Calculated properties

crystal	method	remark	result
*CHCHCO + *O → *CCHCO + *OH on Ru(0001)	harmonic transition-state theory on r2SCAN+rVV10//rev-vdW-DF2	the same calculation in rev-vdW-DF2 missed its lab check on barriers	200 °C forward rate constant per site at unit coverages, log10(k/s⁻¹) -3.2; 300 °C forward rate constant per site at unit coverages, log10(k/s⁻¹) -0.3; 400 °C forward rate constant per site at unit coverages, log10(k/s⁻¹) 1.7; log₁₀(k_−1/s⁻¹), reverse step, per site with θ = 1 for each reacting adsorbate, T = 300 °C 4.2
dissociation of adsorbed Mo(CH2CHCCH2) into Mo* and CH2CHCCH2* on Mo(110)	harmonic transition-state theory on rev-vdW-DF2	this method missed its lab check on barriers; a bond is so stretched that an adsorbate may be little more than its pieces	lg(k_fwd/s⁻¹) at 200 °C 9.5; lg(k_fwd/s⁻¹) at 300 °C 10.0; lg(k_fwd/s⁻¹) at 400 °C 10.3
elementary step IrCl3* + * → IrCl2* + Cl* on Ir(111)	harmonic transition-state theory on optB88-vdW//rev-vdW-DF2	the same calculation in rev-vdW-DF2 missed its lab check on barriers; it probably has a faster way to split	lg(k_fwd/s⁻¹) at 200 °C 9.0; lg(k_fwd/s⁻¹) at 300 °C 9.7; lg(k_fwd/s⁻¹) at 400 °C 10.2; log10 of the reaction probability per gas-surface collision at 300 °C 0.0
elementary step HCOO* + * → CO2* + H* on Rh(111)	harmonic transition-state theory on RPBE//rev-vdW-DF2	-	lg(k_fwd/s⁻¹) at 200 °C 3.7; lg(k_fwd/s⁻¹) at 300 °C 5.4; lg(k_fwd/s⁻¹) at 400 °C 6.5; log₁₀(k_−1/s⁻¹), reverse step, per site with θ = 1 for each reacting adsorbate, T = 300 °C -0.3